Simulation summary

formula, symmetry, case, theory, "near-Fermi-level density of states (DOS, window half-width ≈ 0.4 eV) [states/eV per atom]"
Al27Cu2Ni16, R3m, distant dopant pair, HSE06 hybrid DFT, 0.201